Simulation summary

IrRh₄V₅ [P4/mmm]
functional: r²SCAN
states at Fermi level with spin-orbit coupling: 0.97 per eV per atom
cohesive energy with spin-orbit coupling: 5.49 eV/atom

Pt₉Pd₄Mg₁₁ [Cmmm]
functional: r²SCAN
states at Fermi level with spin-orbit coupling: 0.23 per eV per atom

BiAlAu₆Ba₂ [R3̄m]
functional: r²SCAN
states at Fermi level with spin-orbit coupling: 0.37 per eV per atom

Rh4IrPt7 [P-3m1]
functional: r²SCAN
states at Fermi level with spin-orbit coupling: 1.55 per eV per atom
cohesive energy with spin-orbit coupling: 5.27 eV/atom

MnEuOTe₂ [C2/m]
functional: r²SCAN
states at Fermi level with spin-orbit coupling: 1.09 per eV per atom

Ga₄Au₃NiLa₂ [P4̄m2]
functional: r²SCAN
states at Fermi level with spin-orbit coupling: 0.54 per eV per atom

CuTa₄Si [I422]
functional: r²SCAN
states at Fermi level with spin-orbit coupling: 0.55 per eV per atom
cohesive energy with spin-orbit coupling: 6.81 eV/atom

InAu₄Ca₅ [P4/mmm]
functional: r²SCAN
states at Fermi level with spin-orbit coupling: 0.60 per eV per atom

UGeSe [I4/mmm]
functional: r²SCAN
states at Fermi level with spin-orbit coupling: 0.99 per eV per atom

Au₅AgPd₂ [Pbam]
functional: r²SCAN
states at Fermi level with spin-orbit coupling: 0.32 per eV per atom

SnCu₂Ca [P6₃/mmc]
functional: r²SCAN
states at Fermi level with spin-orbit coupling: 0.35 per eV per atom

AuPtBa₂ [Amm2]
functional: r²SCAN
states at Fermi level with spin-orbit coupling: 0.56 per eV per atom

SnAuSe [Pnma]
functional: r2SCAN+rVV10
states at Fermi level with spin-orbit coupling: 0.30 per eV per atom

PtNiSi [Pnma]
functional: r²SCAN
states at Fermi level with spin-orbit coupling: 0.53 per eV per atom
cohesive energy with spin-orbit coupling: 5.36 eV/atom

Hf₂C [Pnma]
functional: r²SCAN
states at Fermi level with spin-orbit coupling: 0.55 per eV per atom
cohesive energy with spin-orbit coupling: 7.27 eV/atom

Ga₂₁Ni₁₀Yb₄ [C2/m]
functional: r²SCAN
states at Fermi level with spin-orbit coupling: 0.71 per eV per atom